DFT results

We ran r²SCAN on LaYGa6 (space group P4/mmm) and found that its electronic density of states at the Fermi level N(EF) is 0.49 per eV per atom.